Simulation summary

When Zn4SnSiO8 (space group I-4) is calculated with SevenNet-0 (machine-learned potential), the formation energy from the elements is -1.72 eV per atom.
We ran SevenNet-0+D3(BJ) (machine-learned potential) on monoclinic CdSbO2Cl (space group P2_1/m) and found that its formation energy from the elements is -1.36 eV per atom.
We ran DFT-PBEsol on MnZn2CoSe4 (space group P-42m) (remark: doubtful) and found that its formation energy from the elements is -0.36 eV per atom.
We ran DFT-PBEsol on orthorhombic GaZn2AlSr (space group Imm2) and found that its formation energy from the elements is -0.34 eV per atom.
We ran hybrid DFT (HSE06) on hexagonal ZnMo4C2P (space group P-6m2) and found that its formation energy from the elements is -0.13 eV per atom.
We ran r2SCAN+SOC on monoclinic TaCa4SbN6 (space group C2) and found that its formation energy from the elements is -1.03 eV per atom.
When cubic Pb5Sn3 (space group P-43m) is calculated with DFT-PBEsol, the formation energy from the elements is 0.22 eV per atom.
We ran hybrid DFT (HSE06) on MgSr2Zn (space group P4/mmm) and found that its formation energy from the elements is -0.09 eV per atom.
We ran PET-OMat-S (machine-learned potential) on Mg2Os2P (space group P4/mbm) and found that its formation energy from the elements is -0.17 eV per atom.
When monoclinic ordered CdS0.25Te0.75 (space group Cm) is calculated with r2SCAN+SOC, the formation energy from the elements is -0.60 eV per atom.
We ran DFT-PBEsol on orthorhombic CuZnLa2 (space group Amm2) and found that its formation energy from the elements is -0.16 eV per atom.
We ran DFT-PBEsol on Zn2SnSiAs4 (space group I-42m) and found that its formation energy from the elements is -0.15 eV per atom.
When hexagonal VZrHfN3 (space group P-6m2) is calculated with r2SCAN+SOC, the formation energy from the elements is -1.50 eV per atom.
We ran DFT (r2SCAN) on hexagonal barium disilicide (BaSi2) (space group P6_3mc) and found that its formation energy from the elements is -0.36 eV per atom. Experimentally, BaSi2 (Pnma) has a formation enthalpy of -36.6 kcal/mol (298 K).
We ran hybrid DFT (HSE06) on monoclinic KICl (space group Cm) and found that its formation energy from the elements is -1.32 eV per atom.
When tetragonal Ag2BeGeSe4 (space group I-4) is calculated with DFT-PBEsol, the formation energy from the elements is -0.32 eV per atom.